Computed values

1. transfer of one hydrogen atom from H2O* to the surface, leaving OH*, on Rh(111) initially covered with 1.9 EtCp groups/nm², periodic surface cell of 1.57 square nanometres: rev-vdW-DF2 O-H distance in the transition state (breaking bond) 1.53 Å, magnitude of the transition state's imaginary frequency (rigid slab) 528 cm-1, net Bader charge on the adsorbate in the transition state -0.32 e, zero-point correction to the forward barrier -0.16 eV